DFT-r2SCAN gives Ca1 O4 Te1 (P2/c, No. 13) a computed bandgap of 2.70 eV.
VASP (PBEsol with hybrid band edges) predicts that magnesium-doped GaN with a dopant concentration of 10^17 cm⁻³, annealed at 800 °C after growth at 1250 °C, an anion share of 1 and a hydrogen partial pressure of 10^−2 bar (remark: hydrogen from H2 or its compound with the anion, whichever gives it the lower chemical potential) has an acceptor transition level relative to the VBM of 0.529 eV.
Our DFT code (r2SCAN, Freysoldt) predicts that Sn in Al28Ga19In1N48 at +2% strain has a depth of the (+/−) charge transition level of -0.242 eV, a correlation energy (U) of 0.571 eV and a photoionization energy of 0.884 eV.
DFT-r2SCAN gives Pd9P (Cm) an atomic volume of 15.4 Å3/atom.
DFT-r2SCAN predicts that Al2 H1 Nb2 Si2 (P1, No. 1) has a formation enthalpy of -0.31 eV per atom.
r2SCAN+D4 gives I1 Nb1 O6 (P312, No. 149) an exfoliation energy (E$_{exf}$) of 13.4 meV/Å².
DFT-r2SCAN predicts that Na4Mg3ZnH12 (P-1) has a ρ of 1.91 g/cm3 and a cohesive energy of the solid of 2.19 eV per atom.
r2SCAN+D4 gives Br1 La1 S1 (P2$_{1}$/c, No. 14) a ρ of 4.68 g/cm3 and a formation energy with respect to competing phases of -9 meV/atom. Measurements on Br1 La1 S1 (CeSI type, orthorhombic, Pbca) find a density of 4.72 g/cm³ (X-ray density).